Calculations on TiAl2N3 (space group Cmmm) with HSE yield an average volume per atom of 9 Å³/atom.